DFT results

Calculations on Sn3I8Cl12 (C2) with r²SCAN+rVV10 yield a formation enthalpy of -0.74 eV atom⁻¹.

With r²SCAN+rVV10, we obtain for YInTe2 (R-3m) a formation enthalpy of -1.14 eV atom⁻¹.

With r²SCAN, we obtain for Y4PdIn12 (Im-3m) a formation enthalpy of -0.53 eV atom⁻¹.

Calculations on Li3PdHF2 (P3m1) with r²SCAN yield a formation enthalpy of -1.91 eV atom⁻¹.